DFT results

| Formula | Space group | Functional | Result |
|---|---|---|---|
| stannite Cu₂HgGeTe₄ | I4̄2m | DFT-r2SCAN | lowest optical-branch frequency at the BZ center (negative for an imaginary mode) 36.29 1/cm |
| Sr2MnO3 | Immm | DFT-HSE06 | magnetic moment per atom 0.57 μB/atom |